DFT results

When VW3B8 (space group P6/mmm) is calculated with DFT (LDA) (remark: doubtful: it includes the strain energy of another functional's geometry), the energy relative to the composition-weighted average of VB₂ and WB₂ in their P6/mmm forms is -1.760 meV/atom.